DFT results

r²SCAN+rVV10 run on CoTa2Se5 in Cmcm finished: Co spin moment magnitude (with SOC) = 1.27 μ_B, total spin magnetization with SOC = 0.79 μB per formula unit
r2SCAN run on BaMnIrP2 in I-4m2, no. 119 finished: Mn spin moment magnitude (with SOC) = 2.96 μ_B
r2SCAN run on RbPuO3(SeO3) in P1, no. 1 finished: Pu spin moment magnitude (with SOC) = 0.91 μ_B, total spin magnetization with SOC = 0.95 μB per formula unit
r²SCAN+U run on PaUTi2O8 in P1 finished: U spin moment magnitude (with SOC) = 1.54 μ_B
r²SCAN+U run on Na2YPuO4 in P2/m, no. 10 finished: Pu spin moment magnitude (with SOC) = 4.23 μ_B
r2SCAN run on V6RhSn in Pm-3, no. 200 finished: V spin moment magnitude (with SOC) = 0.49 μ_B
r²SCAN+U run on Tutton salt Tl2Ni(SeO4)2·6H2O finished: Ni spin moment magnitude (with SOC) = 1.73 μ_B, total spin magnetization with SOC = 2.00 μB per formula unit
r2SCAN run on K2CoPt2S4 in C2/m, no. 12 finished: Co spin moment magnitude (with SOC) = 1.02 μ_B
r2SCAN run on FePt2Ag in R-3m, no. 166 finished: Fe spin moment magnitude (with SOC) = 3.25 μ_B, Pt spin moment magnitude (with SOC) = 0.26 μ_B, total spin magnetization with SOC = 3.66 μB per formula unit
r²SCAN+U run on Li4CuWO6 in C2, no. 5 finished: Cu spin moment magnitude (with SOC) = 0.70 μ_B, total spin magnetization with SOC = 1.00 μB per formula unit
r²SCAN+rVV10 run on Rb3Ce2BiTe6 in C2/m, no. 12 finished: Ce spin moment magnitude (with SOC) = 1.03 μ_B, total spin magnetization with SOC = 1.99 μB per formula unit
r²SCAN+U run on KCdNpBr6 in P-31c, no. 163 finished: Np spin moment magnitude (with SOC) = 3.66 μ_B, total spin magnetization with SOC = 3.89 μB per formula unit
r²SCAN+rVV10 run on K3Th2PuSe6 in C2/m, no. 12 finished: Th spin moment magnitude (with SOC) = 0.17 μ_B, Pu spin moment magnitude (with SOC) = 5.05 μ_B
r²SCAN+rVV10 run on EuSnBr4 in R-3m, no. 166 finished: Eu spin moment magnitude (with SOC) = 6.84 μ_B, total spin magnetization with SOC = 6.94 μB per formula unit
r2SCAN run on Bi2CdIrO8 in Cmmm, no. 65 finished: Ir spin moment magnitude (with SOC) = 0.52 μ_B
r²SCAN+rVV10 run on TlEuBr3 in Cmcm, no. 63 finished: Eu spin moment magnitude (with SOC) = 6.85 μ_B, total spin magnetization with SOC = 6.98 μB per formula unit
r²SCAN+U run on BiCrSbO6 in P4_2nm, no. 102 finished: Cr spin moment magnitude (with SOC) = 2.38 μ_B
r2SCAN run on TaCrCo in Imma, no. 74 finished: Cr spin moment magnitude (with SOC) = 1.12 μ_B, Co spin moment magnitude (with SOC) = 1.22 μ_B
r2SCAN run on Sc2HfCo9 in R-3m finished: Sc spin moment magnitude (with SOC) = 0.38 μ_B, Hf spin moment magnitude (with SOC) = 0.35 μ_B, Co spin moment magnitude (with SOC) = 1.67 μ_B, total spin magnetization with SOC = 11.96 μB per formula unit
r2SCAN run on CdIr2F12 in C2/c, no. 15 finished: Ir spin moment magnitude (with SOC) = 0.75 μ_B
r2SCAN run on LiTl2PdF6 in I4/mmm, no. 139 finished: Pd spin moment magnitude (with SOC) = 0.60 μ_B
r2SCAN run on Na2CaHgF8 in P2/m, no. 10 finished: Hg spin moment magnitude (with SOC) = 0.48 μ_B
r2SCAN run on U2Ru3Be in R-3m, no. 166 finished: U spin moment magnitude (with SOC) = 1.07 μ_B, Ru spin moment magnitude (with SOC) = 0.19 μ_B, total spin magnetization with SOC = 2.03 μB per formula unit
r²SCAN+U run on Ba3Mn2PtO9 in R-3m finished: Mn spin moment magnitude (with SOC) = 2.59 μ_B